Simulation summary

We ran r2SCAN+U on HfV2O6 (Pbcn) and found that its E_f is -2.93 eV per atom.
When Lu8Y7FeO16(O2)8 (Cm) is calculated with PBE0 (remark: the magnetic order is undecided), the max. atomic moment is 4.02 Bohr magnetons and the μ_0M_s is 0.10 T.
When Ag at an interstitial site in LaNb7O12 (P21/c) is calculated with the study of a defect (r2SCAN, against HSE06's band edges), the defect formation energy at mid-gap under the most favorable growth conditions is 4.08 eV and the interstitial E_f at EF = Eg/2 (elemental chemical potential) is 4.08 eV.
When the (100) surface of Ga3AsTeSe2 (Cm) is calculated with r2SCAN+rVV10 (remark: may be polar), the surface formation energy is 0.60 J m-2.
We ran r2SCAN+rVV10 on La2MgAl7 (P-4m2) and found that its computed band gap Eg is 0.00 eV.
When HfP4O12 (Pbcn) is calculated with HSE06 hybrid DFT, the computed smallest valence-to-conduction band separation at the same k-point is 7.18 eV.
We ran r2SCAN meta-GGA on NdCu2Mn5O12 (Immm) and found that its K0 is 221 GPa.
We ran r2SCAN meta-GGA on Ho2Ni2In (P4/mbm) (remark: 4f moments left out) and found that its net magnetic moment μ is 0.00 μ_B/atom.
When Sn16TeS31 (R3m) is calculated with r2SCANh, the computed band-gap energy (incl. SOC) is 1.63 eV, the mass per unit volume is 4.39 g/cm3 and the E_compound − E_competing phases is 11 meV atom⁻¹.
When tellurantimony (Sb2Te3) is calculated with r2SCAN+rVV10, the mass per unit volume is 6.30 g/cm3, the E_compound − E_competing phases is -36 meV atom⁻¹ and the cohesive energy of the solid is 2.73 eV per atom. Experimentally, it has a density of 6.52 g/cm³ and a cohesive energy of 2.53 eV per atom (heats of formation).
We ran r2SCAN+rVV10 on SrTeO4 (Pbcn) and found that its conduction-band density of states effective mass is 0.54 m₀, its hole density-of-states effective mass is 5.93 m₀, its minimum energy separation to the next conduction band for states near the CBM is 0.56 eV, its lightest principal electron mass is 0.49 m₀, its heaviest principal electron mass is 0.68 m₀ and its energy separation between the CBM and the opposite-spin conduction band edge is 0.00 eV.
When PrSeBr (P21/c) is calculated with HSE06 hybrid DFT (remark: 4f levels left out), the computed band gap Eg is 2.99 eV.